Computed values

LAK on r2SCAN geometries gives an O atom (bonded to 2 In, 1 Ga and 1 Zn; 3.21 Å from the defect) at an O vacancy (charge 0; the missing O was bonded to 1 In, 1 Ga and 1 Zn; nearest metals In at 1.8 Å, Zn at 1.9 Å, Ga at 2.3 Å, In at 2.9 Å and In at 3.5 Å) in amorphous InGaZnO4 (remark: such values missed their lab check; a learned potential made the glass) an oxygen-17 quadrupolar coupling C_Q of -2.55 MHz.
r2SCAN on r2SCAN+rVV10 geometries predicts that one H2 molecule in amorphous phase of SiO2 (at the minimum-energy site of one simulation cell, centre 3.04 Å from the closest atom of the guest-free glass, closest contact H···O = 2.75 Å) (remark: not checked against measurements; a learned potential made the glass) has a dissolution energy (referenced to the free gas, negative if favorable) of -0.05 eV.